DFT (r2SCAN) gives the (101) surface of Mn2Pd3 (I4/mmm) (9.0 Å film) (remark: not the ground state) a surface energy of 1.72 J/m2.

SevenNet-0 (machine-learned potential) predicts that AlTa2Zr3C2 (P3m1, #156) has a volume of 17.0 Å³/atom.

rVV10 gives ReLi2Br6 (P-31m, #162) (remark: not the ground state) a shear modulus (Hill average) of 8.79 GPa, a Young's modulus (Hill average) of 22.69 GPa, an elastic constant C11 of 43.88 GPa, an elastic constant C12 of 13.00 GPa, an elastic constant C13 of 6.73 GPa and an elastic constant C33 of 27.53 GPa.

PET-OMAD-S (machine-learned potential) gives Pb-site Sb (Sb_{Pb}) (site 2 of 3) in ordered PbSe0.75Te0.25 (Imm2, #44) (site fraction 1/16) a substitution energy of 0.91 eV.

PET-OMat-S (machine-learned potential) predicts that Au6LuY (Pmm2, #25) has a shear modulus (Hill average) of 30.18 GPa, a Young's modulus (Hill average) of 82.69 GPa, a highest zone-centre vibration of the computed cell of 170.0 cm⁻¹, an energy of mixing from YAu3 and LuAu3 in the Pmmn structure of 2.011 meV/atom, a Poisson's ratio (Hill average) of 0.370 and a longitudinal speed of sound in a polycrystal of 3.104 km/s.

DFT (r2SCAN) predicts that Ir substituting for Sr (9-fold site) in Ruddlesden–Popper Sr3Ti2O7 (I4/mmm) (1 in 12) has a net spin moment of the cell of 1 μB and a largest spin moment on one atom of 0.539 μB.

MACE-MPA-0 (machine-learned potential) gives Ni3Co4Ir (P3m1, #156) a bulk modulus of 226 GPa.

TASK predicts that Ge-site Sb (Sb_{Ge}) in ZnLi2GeS4 (Pc, #7) (site fraction 1/4) has a net spin moment of the cell of 1 μB and a largest spin moment on one atom of 0.159 μB.

PET-OMAD-S (machine-learned potential) gives Al-site Zn (Zn_{Al}) (15-fold site) in Al2CrNb3C2 (P3m1, #156) (site fraction 1/8) a substitution energy of 0.67 eV.

r²SCAN+D3(BJ)-ATM gives As substituting for P (site 3 of 3) in In7NP6 (Cm) (1 in 12) a substitution energy of 0.03 eV.

vdW-DF-C09 predicts that the (100) surface of Mg6AuZn (I4/mmm) (9.1 Å film) (remark: doubtful) has a work function of 3.35 eV.

r²SCAN+SOC gives the (100) surface of Ta6Ru5Rh (C2/m) (18.7 Å film) (remark: doubtful: it includes the strain energy of another functional's geometry) a surface energy of 3.01 J/m2.

PET-OMat-S+D3(BJ) (machine-learned potential) predicts that Ge3As2Sb (C2/m, #12) has a shear modulus (Hill average) of 24.03 GPa, a Young's modulus (Hill average) of 59.42 GPa, a highest zone-centre vibration of the computed cell of 272.4 cm⁻¹ and a Poisson's ratio (Hill average) of 0.237.

DFT (r2SCAN) predicts that a Ni3Pd3Ge2Si(10-10) slab (P-62m, #189) (10.7 Å thick film) has a mean distance to the nearest neighbour of 2.358 Å, a distance between the film's outermost nuclei of 9.223 Å and a shortest distance between two atoms of 2.283 Å.

r²SCAN+rVV10 gives a Ni2RuW2Si4(11-20) slab (P3m1, #156) (5.9 Å thick film) a surface energy of 2.22 J/m2.

DFT (PBEsol) predicts that CuAg2Au5 (I4/mmm, #139) (remark: doubtful) has a density of states within about 0.2 eV of the Fermi level of 0.238 states/eV per atom.

AM05 predicts that VCu3Se2S2 (Cmm2, #35) has a volume of 20.2 Å³/atom.

HISS gives an In2V3HfC2(11-20) slab (P3m1, #156) (7.6 Å thick film) (remark: doubtful: it includes the strain energy of another functional's geometry) a surface energy of 2.09 J/m2.

revM06 gives Mg-site Au (Au_{Mg}) in MgCaS2O8 (P-3m1, #164) (site fraction 1/6) a calculated gap between filled and empty levels of 4.365 eV, a net spin moment of the cell of 1 μB and a largest spin moment on one atom of 0.755 μB.

optB88-vdW predicts that a neutral Sn vacancy (site 4 of 6) in Sn3Ge3Si (Cm) (42-atom cell) (remark: doubtful) has a density of states within about 0.4 eV of the Fermi level of 0.193 states/eV per atom.

MACE-MPA-0 (machine-learned potential) predicts that a neutral Pd vacancy defect (v_{Pd}) (15-fold site) in Al3Pd5 (P6_3/mcm, #193) (32-site supercell, μ_Al at the Al-rich limit) has a defect formation energy of 0.48 eV.

PET-OMAD-S (machine-learned potential) gives Sn2Zn2Sr (P2_1/m, #11) an energy of formation of -0.39 eV/atom.

DFT (PBEsol) predicts that Ta2AlScO8 (Cmmm, #65) has a transverse speed of sound in a polycrystal of 3.903 km/s and an elastic Debye temperature of 581.7 K.

hybrid DFT (HSE06) predicts that BaBS3 (P1, #1) has a lattice constant a of 4.450 Å, a lattice constant b of 6.728 Å and a lattice constant c of 9.450 Å.

BEEF-vdW gives a neutral Te vacancy defect (v_{Te}) (next to 6 Sb) in AgSbTe2 (P-3m1, #164) (36 atoms per supercell) (remark: doubtful: the cells may differ in a second way, such as a distortion that only some of them made, so their differences needn't come from the stated change) a density of states within about 0.4 eV of the Fermi level of 0.398 states/eV per atom.

DFT (PBEsol) predicts that LiH3Si2O6 (Fdd2, #43) has a shear modulus (Hill average) of 28.30 GPa, a Young's modulus (Hill average) of 67.20 GPa, a highest zone-centre vibration of the computed cell of 3440 cm⁻¹, a Poisson's ratio (Hill average) of 0.187, a longitudinal speed of sound in a polycrystal of 5.715 km/s and a transverse speed of sound in a polycrystal of 3.545 km/s.

HSE12s predicts that a Mo6Ta2Ti(11-20) slab (P-31m, #162) (7.7 Å thick film) has a work function of 4.07 eV.

DFT (PBEsol) gives neutral Sn on the In site (Sn_{In}) in SnIn2Br2I2 (P-1, #2) (35 atoms per supercell) (remark: doubtful) a net spin moment of the cell of 0.000 μB and a largest spin moment on one atom of 0.000 μB.

hybrid DFT (HSE06) predicts that Cd substituting for Sn in ZrIrSn (P-62c) (1 in 12) (remark: doubtful) has a substitution energy of 1.18 eV.

vdW-DF-C09 predicts that Sn2MgCaO6 (R3, #146) has an energy of mixing from CaSnO3 and MgSnO3 in the R-3 structure of 8.629 meV/atom.

PET-MAD-S 1.6 (machine-learned potential) predicts that AgMgCl3 (R-3, #148) has an energy of formation of -1.54 eV/atom.

DFT (r2SCAN) gives a neutral Zr self-interstitial (Zr_{i}) in ZrHf3Mg3 (P6_3/m, #176) (28 atoms per supercell) a density of states within about 0.4 eV of the Fermi level of 0.720 states/eV per atom.